VWF6 (R-3) by r2SCAN+U => modulus of the V atomic spin moment with SO coupling 2.19 Bohr magnetons, modulus of the W atomic spin moment with SO coupling 1.03 Bohr magnetons, net spin magnetic moment including spin–orbit interaction 4.95 μB per formula unit
RbSbB2O6 (Cc) by r2SCAN => mean Bader charge on rubidium atoms 0.89 e, mean Bader charge on antimony atoms 3.20 e, mean Bader charge on boron atoms 2.42 e, mean Bader charge on oxygen atoms -1.49 e